amorphous form of InGaZnO$_{4}$, Zn atom (bonded to 5 O at 2.00 to 2.29 Å), defect-free, quenched sample 6 by r2SCAN meta-GGA (remark: such values missed their lab check; a learned potential made the glass) → quadrupole coupling C_Q of ⁶⁷Zn 9.8 MHz, field-gradient asymmetry η 0.74
reaction AlCpI2* → AlCpI* + I* on Al-terminated Al3Ta(110) by optB88-vdW//rev-vdW-DF2 (remark: the same calculation in rev-vdW-DF2 missed its lab check; the top lies below the separated reactants or products) → activation barrier from the adsorbed reactant 0.22 eV, energy of the transition state relative to the gas-phase reactant -2.36 eV
amorphous form of In$_{2}$O$_{3}$, O atom (bonded to 4 In; 3.00 Å from the defect) at interstitial H (charge +1; as a hydroxyl; nearest metals In at 2.9 Å, In at 2.9 Å, In at 2.9 Å, In at 3.1 Å and In at 3.1 Å) by LAK on r2SCAN geometries (remark: such values missed their lab check; a learned potential made the glass) → quadrupole coupling C_Q of ¹⁷O 2.85 MHz
near-interfacial (V_O + H) defect in the a-Al$_{2}$O$_{3}$/bixbyite In$_{2}$O$_{3}$(001) heterostructure, 4.7 Å into the bixbyite In2O3 from interface 1 by r2SCAN meta-GGA (remark: one site in one model; the passivant doesn't stay bonded at the defect; its depth differs with its charge; not checked against measurements) → binding energy (positive if bound) relative to interstitial H 7.3 Å into the bixbyite In2O3 (Fermi level at the VBM of bixbyite In2O3) -0.48 eV, binding energy (positive if bound) relative to interstitial H 7.3 Å into the bixbyite In2O3 (Fermi level at mid-gap of bixbyite In2O3) -0.48 eV
vacuum-separated HfO$_{2}$ (111) slab containing 3 cation planes and constructed from the non-centrosymmetric orthorhombic structure (space group Pca2_1), polar axis c, in-plane lattice relaxed, with areas as cut, bare by r2SCAN+rVV10 (remark: not checked against measurements; the k-mesh can miss a band edge) → electron affinity (from the bulk band edge, polarization's positive face) 1.70 eV, electron affinity (from the bulk band edge, polarization's negative face) 3.09 eV
gas-phase dissociative electron attachment e⁻ + RuEt(CO) → Ru(CO) + C2H5⁻ by CCSD(T)//ωB97X-D3(BJ) (remark: not checked against measurements) → thermochemical threshold energy at 0 K 2.79 eV
Co–CH$_{3}$C(O)CHC(CH$_{2}$)O bond cleavage, Co(CH$_{3}$C(O)CHC(CH$_{2}$)O)* → Co* + CH$_{3}$C(O)CHC(CH$_{2}$)O*, on Co/Si-terminated CoSi (100) by harmonic transition-state theory on rev-vdW-DF2 (remark: this method missed its lab check on barriers; DFT didn't follow the whole path) → log10 of the forward rate constant in s⁻¹ (200 °C) 0.2, log10 of the forward rate constant in s⁻¹ (300 °C) 2.5, log10 of the forward rate constant in s⁻¹ (400 °C) 4.1, log10 of the backward rate constant in s⁻¹ (300 °C, per site at unit coverages) 5.9
Zn(iPr)2 adsorbed on α-cristobalite SiO2(101) with 4.9 single silanols per nm², coverage 0.61 per nm², intact by r2SCAN+rVV10 → shortest nonbonded distance from adsorbate Zn to surface O 3.00 Å
niobium metal (Im$\bar{3}$m, #229), substitutional bromine atom by r2SCAN + defect scattering theory → residual resistivity in the dilute limit 6.23 μΩ cm per at.%
interstitial C at the coincidence interface of NiAl(110) with Si-terminated 3C-SiC(111), one solute atom per 1.16 nm², matched at 10:14 surface cells, rotated by 10.9°, SiC strained by 1.4% and -0.6% by r2SCAN meta-GGA (remark: not checked against measurements; an idealized interface, with no sites tried inside the SiC) → free-surface segregation energy from an interstitial site in bulk NiAl (negative if bound) (solute on the NiAl fracture surface) -2.10 eV
polar Pca2₁ ZrO$_{2}$ with cation-site fractions of 3.12% Sr and 3.12% W, stress-free, one quasi-random Zr30SrWO64 cell by r2SCAN+rVV10 (remark: not checked against measurements) → Hill bulk modulus 194 GPa, Hill shear modulus 102 GPa
H2S adsorbed on hydroxylated wurtzite ZnO(0001), with 5.6 bridging OH per nm², coverage 0.92 per nm², intact by RPA+rSE@PBEsol//r2SCAN+rVV10 (remark: not checked against measurements; probably bound too strongly, as single excitations are large; the slab has an unscreened polarization field; at best metastable, as a reacted form is lower in r2SCAN+rVV10; a bond of the surface opens) → adsorption energy (negative if bound) -0.41 eV
cell of 16 MgO formula units in the NaCl structure with 2 Be substituting for Mg, one quasi-random cell, (001) film clamped to the lattice of TiN, space group P1, pseudocubic axes a ≤ b by DFT (PBEsol) (remark: not checked against measurements; includes local shifts around the defects) → mean polar displacement of Mg along a 0.028 Å, mean polar displacement of Mg along b 0.013 Å, mean polar displacement of Mg along c 0.026 Å, ionic polarization from formal charges 19.3 μC/cm²
F-doped SnO$_{2}$ (P42/mnm, 3.12% of O sites substituted, 1.7×10²¹ cm⁻³), periodic array of neutral dopants, at the undoped r2SCAN lattice, no spin-orbit coupling by HSE06 on r2SCAN geometries (remark: not checked against measurements) → Fermi level above the conduction band edge (undoped host with as many electrons in jellium) 1.672 eV
CCHC(C)CO_ads on ruthenium (10$\bar{1}$1) by rev-vdW-DF2 → net Bader charge on the adsorbate -1.36 e, work function change on adsorption (one adsorbate per 0.93 nm²) 0.18 eV, highest harmonic wavenumber of the adsorbate 3042 cm-1
an O vacancy near the interface of amorphous ZrO2 on amorphous Al2O3, 5.7 Å into the amorphous ZrO2 from interface 1, at a site bonded to 3 Zr by TASK (remark: one site in one model; a lower structure may be missing; the same calculation in HSE06 missed its lab check) → effective correlation energy U (charge +1) 0.11 eV
clean Mo(110) surface, reaction MoCl5 → MoCl4* + Cl* at a full inhibitor layer of diethyl disulfide (bound by Et2S2 → 2 C2H5S*; 2.6 per nm²), less one molecule per cell,, 1.54 nm² cell by optB88-vdW//r2SCAN+rVV10 (remark: not checked against measurements; the inhibitors move aside, over an unknown barrier) → reaction energy (from the separated reactants to the adsorbed products) -6.25 eV
the gas-phase dissociation PH2(SH)⁺ → PH(SH)⁺ + H by ωB97M-V//ωB97X-D3(BJ) (remark: not checked against measurements) → dissociation energy at 0 K 2.17 eV
gaseous GaH3(NH3)⁺, doublet, in loosely held pieces, cation of: amminetrihydridogallium by ωB97X-D3(BJ) → Hirshfeld charge on the Ga atom 0.40 e, Hirshfeld spin population on the Ga atom 0.76
(0001) surface of β-Si$_{3}$N$_{4}$ with NH$_{2}$ and NH coverages of 6.0 and 6.0 nm⁻², F atom (bonded to B; one of 3 alike) of intact adsorbed BF3, coverage 0.67 per nm² by r2SCAN ΔSCF on r2SCAN+rVV10 geometries (remark: not checked against measurements) → core-level F 1s binding-energy shift (relative to F bonded to B in gaseous BF3) -5.04 eV, initial-state part of the F 1s shift (relative to F bonded to B in gaseous BF3) -3.31 eV, final-state (screening) part of the F 1s shift (relative to F bonded to B in gaseous BF3) -1.73 eV
GaAs(110) slab with 2.2 HF per nm² adsorbed on its originally bare surface, removal of one surface atom as GaF(g), 1.35 nm² cell by HSE06//r2SCAN+rVV10 (remark: not checked against measurements; an upper bound) → removal energy (at the easiest site found, with any ligands taken from the surface) 2.46 eV
gas-phase reaction SbH2(NiPr2) → SbH2(NHiPr) + propene by transition-state theory on r2SCAN-D4//PBE0-D3(BJ) (remark: not checked against measurements) → log10 of the high-pressure rate constant in s⁻¹ (200 °C) -14.4, log10 of the high-pressure rate constant in s⁻¹ (300 °C) -9.5, log10 of the high-pressure rate constant in s⁻¹ (400 °C) -6.1
surface-hydroxylated m-ZrO$_{2}$($\bar{1}$11) (4.5 OH_br/nm²), surface O atom (bonded to 2 H and Zr; donating an H bond to Cl; 0.9 Å above the adsorbate-free surface's top heavy atom) beside reacted HCl (split into Cl (on Zr) and H (on O)), coverage 0.75 per nm² by r2SCAN on r2SCAN+rVV10 geometries (remark: other products may be lower) → Bader charge of O (ground state) -1.34 e, Bader charge of O (with the core hole, counting its charge) -1.21 e
CH3N(C)CH2CNCH* + O* -> CH3N(C)CH2CNC* + OH* on Ni (111) by harmonic transition-state theory on RPBE//rev-vdW-DF2 → log10 of the forward rate constant in s⁻¹ (200 °C, per site at unit coverages) 0.3, log10 of the forward rate constant in s⁻¹ (300 °C, per site at unit coverages) 2.6, log10 of the forward rate constant in s⁻¹ (400 °C, per site at unit coverages) 4.2, log10 of the backward rate constant in s⁻¹ (300 °C, per site at unit coverages) 2.8